Simulation summary

At the r2SCAN level, HfIr6Si4 (P-6m2) shows a DOS(E_F) (with SOC) of 0.42 per eV per atom and an atomisation energy per atom including spin-orbit effects of 6.50 eV atom⁻¹. According to r2SCAN, BeCrCsS3 (Cmcm) has a first-neighbor distance r(Be–S) of 2.08 Å, a first-neighbor distance r(Cr–S) of 2.44 Å and a first-neighbor distance r(Cs–S) of 3.48 Å. At the r2SCAN level, AgCu2Y3 (P4/mmm) shows an interband ε_2 at 3 eV of 5.9 and an interband ε_2 at 5 eV of 7.3. According to r2SCAN, Ga3InSn3 (P6_3/m) has an avg. Bader vol. (In) of 24.7 Å3, an avg. Bader vol. (Ga) of 19.6 Å3 and an avg. Bader vol. (Sn) of 27.1 Å3. At the r2SCAN level, CuGe2O6Zn (C2/c) shows an E_above_hull of 54 meV per atom, a cohesive energy of 4.55 eV atom⁻¹ and a crystal density of 5.52 g cm⁻³. At the r2SCAN+rVV10 level, AsIn3Se3 (Cm) shows a single-crystal elastic constant C11 of 63.7 GPa, a single-crystal elastic constant C12 of 12.4 GPa, a single-crystal elastic constant C13 of 17.6 GPa, a single-crystal elastic constant C22 of 74.3 GPa, a single-crystal elastic constant C23 of 23.3 GPa and a single-crystal elastic constant C33 of 57.4 GPa. At the r2SCAN level, B4Nb3Ta3 (Amm2) shows a single-crystal elastic constant C44 of 213 GPa, a single-crystal elastic constant C55 of 199 GPa and a single-crystal elastic constant C66 of 198 GPa. According to r2SCAN+rVV10, Cl6CsRbTh (P-31c) has an occupied Th 5f band center relative to the valence band maximum of -0.59 eV, a Cl 3p PDOS per atom integrated over occupied states of 5.5 and an occupied Cl 3p band center relative to the valence band maximum of -0.81 eV.